Calculated properties

compound & space group & theory & volume [Å³ per atom] \\
\hline
LaYSbAs & R3m & GGA-PBEsol & 28 \\